Computed values

crystal	symmetry	theory	ωp [eV]	vF,rms [×10⁵ m/s]	product of resistivity and mean free path [×10⁻¹⁶ Ω m²]	min. plasma freq. [eV]	ωp,max [eV]	ρ × λ (best axis) [×10⁻¹⁶ Ω m²]
Hf3ZrNb8	R3m	r²SCAN	4.05	2.56	8.45	3.82	4.16	8.04